SevenNet-0 (machine-learned potential) gives SrSbO2Cl (P2_1/m) a softest optical mode frequency at q = 0 (negative if unstable) of 61.44 cm⁻¹.
PET-OMAD-S (machine-learned potential) gives BaMgAl2Si (Imm2) a softest optical mode frequency at q = 0 (negative if unstable) of 104.4 cm⁻¹.
PBEsol gives Ti2NAs (R3m) a softest optical mode frequency at q = 0 (negative if unstable) of 200.9 cm⁻¹.
MACE-MPA-0 (machine-learned potential) gives TiTaAlN (P-6m2) a softest optical mode frequency at q = 0 (negative if unstable) of 69.98 cm⁻¹.